Computed values

ωB97M-V/SMD//B3LYP-D4 with no outer waters run on Ag(CN)₄³⁻ ion in water solution, tetrahedral, singlet, ligand bound by 4 C; ligand, in any protonation state: cyanide finished: Wiberg bond order from Ag to the ligand's C = 0.24